hafnium aluminum oxynitride glass (Al/(Hf+Al) = 0.25, N/(N+O) = 0.1) by r²SCAN with HSE06's shift (remark: a learned potential made the glass) => calculated E_Tauc 4.54 eV, refractive index at a wavelength of 633 nm 2.087
amorphous Sn13Sb6Ge5Se76 by r²SCAN with HSE06's shift (remark: a learned potential made the glass; this method failed a lab check: Tauc gap, between like materials) => calculated E_Tauc 1.26 eV
Ta₀.₆₆Hf₀.₂₈Si₀.₀₆O₂.₃₃ glass by r²SCAN with HSE06's shift (remark: a learned potential made the glass) => calculated E_Tauc 4.86 eV, refractive index at a wavelength of 633 nm 2.025
SnInGaOx glass (Sn:In:Ga = 80:15:5) by r²SCAN+rVV10 (remark: a learned potential made the glass) => density ρ 6.604 g cm⁻³, E 127 GPa, mean cation coordination number 5.81, average distance between bonded atoms 2.076 Å, formation energy -1.76 eV per atom
Te₀.₄₇Sb₀.₄₁S₀.₁₂ glass by r²SCAN with HSE06's shift (remark: a learned potential made the glass) => refractive index at a wavelength of 1550 nm 4.548
Nb₀.₇₁Ti₀.₁₉Ta₀.₁O₂.₄ glass by r²SCAN with HSE06's shift (remark: a learned potential made the glass) => calculated E_Tauc 4.18 eV, refractive index at a wavelength of 633 nm 2.215
Sb₀.₅₉Se₀.₃₂As₀.₀₉ glass by r²SCAN with HSE06's shift (remark: a learned potential made the glass) => refractive index at a wavelength of 1550 nm 5.028
In₀.₇₄Zn₀.₂₆Ox glass by r²SCAN with HSE06's shift (remark: a learned potential made the glass) => refractive index at a wavelength of 633 nm 2.161